crystal, symmetry, expt., method, G [GPa], E [GPa], ν, mass per unit volume [g/cm^3], K [GPa], A^U
BZT (Ba₃ZnTa₂O₉), -, "density = 7.944 g/cm³ (hexagonal perovskite, ceramic, X-ray density)", r2SCAN, 73.6, 190, 0.29, 7.92, 152, 0.61
Sr₂Ni₄ZnAs₃, "P4̄m2, No. 115", -, r2SCAN, 47.1, 122, 0.30, 6.86, 100, 0.41
Sr₂CaSbN, "P4/mmm, No. 123", -, r²SCAN+rVV10, 46.0, 108, 0.17, 4.50, 55.4, 0.08
Sc₅Ir₄Si₁₀, "P4/mbm, No. 127", -, r2SCAN, 65.0, 171, 0.31, 6.80, 152, 0.75
Ca₂La₂In₂N, "I4₁/amd, No. 141", -, r2SCAN, 35.1, 86.5, 0.23, 5.43, 53.6, 0.13
Ti2V3Al3, Pmmm, -, r2SCAN, 75.2, 186, 0.24, 4.55, 116, 2.7
Ca₅GaGe₂, "I4/mcm, No. 140", -, r2SCAN, 25.7, 62.9, 0.22, 3.06, 37.1, 0.40
Zr₃SnO₈, "P4̄3m, No. 215", -, r2SCAN, 44.9, 126, 0.41, 6.41, 224, 2.2